Computed values

[vdW-DF2] Na₂WO₂F₄ in C2/m (remark: doubtful): CBM effective mass = 6.49 m_e
[rev-vdW-DF2] Au₃Cu₂ in Immm (remark: doubtful: it includes the strain energy of another functional's geometry): ΔHf = 0.0 eV/atom
[HSE06+D3(BJ)] HfPt₃S₈ in P-3m1, +1.5% biaxial strain parallel to (0001): computed band-gap energy = 0.4 eV
[AM05] PdGaSn in F-43m: cell volume per atom = 20 Å^3/atom
[r²SCAN] HfTiMnRu in P4mm (remark: without LO-TO splitting): highest phonon wavenumber at q = 0 (without LO–TO splitting) = 262 cm^-1
[revTPSS] RbKZn2Sb2 in P-3m1: cell volume per atom = 32 Å^3/atom
[MACE-MPA-0 (machine-learned potential)] BaMgTe₂ in R3m: cell volume per atom = 35 Å^3/atom
[GFN1-xTB (tight binding)] ordered AlP₀.₇₅As₀.₂₅ in Pmm2 (remark: without LO-TO splitting): highest phonon wavenumber at q = 0 (without LO–TO splitting) = 397 cm^-1
[HSE06] TiNb₂V in F-43m: ΔHf = 0.1 eV/atom
[LDA] CdSbP in C2: cell volume per atom = 25 Å^3/atom
[PBEsol] LiZrCu₄ in F-43m, sheared by +4.5% between the [110] and [001] axes (remark: without LO-TO splitting): highest phonon wavenumber at q = 0 (without LO–TO splitting) = 380 cm^-1
[MACE-MPA-0 (machine-learned potential)] Ca₂MgO₃ in P-3m1: cell volume per atom = 13 Å^3/atom
[PBEsol] TiPdNiAl in F-43m: DOS within ~0.2 eV of EF = 0.856 states/eV per atom, average vF = 2.928 10⁵ m/s, Hill shear modulus = 45.66 GPa, modulus of elasticity (Hill average) = 126.1 GPa, elastic tensor component C11 = 203.4 GPa, elastic tensor component C12 = 162.9 GPa
[PBEsol] ordered Cs₁.₅Rb₀.₅AgP in Pm (remark: doubtful): mean high-frequency relative permittivity = 7.076, mean long-wavelength refractive index = 2.660
[r²SCAN] Hf5TiS6 in P-62m: DOS within ~0.4 eV of EF = 0.129 states/eV per atom, highest phonon frequency at q = 0 for the cell used in the calculation = 360.8 cm^-1, ΔH_mix relative to TiS (P-6m2) and HfS (P-6m2) = 5.904 meV atom⁻¹
[rev-vdW-DF2] Lu₃TlC in Pm-3m, with the lattice vectors of La₃TlC: DOS within ~0.2 eV of EF = 0.189 states/eV per atom